Computed values

An In atom (bonded to 5 O; to 6 O without the defect; 2.60 Å from the defect) at an O vacancy holding two H (charge +2; as one H on metal and a hydroxyl; the missing O was bonded to 1 In and 3 Zn; nearest metals Zn at 1.9 Å, Zn at 2.0 Å, Zn at 2.4 Å, In at 2.6 Å and Ga at 3.1 Å) in amorphous 1:1:4 indium-gallium-zinc oxide was studied in r²SCAN (remark: such values missed their lab check, which had only other elements; a learned potential made the glass), where its ¹¹⁵In C_Q equals 90 MHz and its η (EFG) equals 0.58.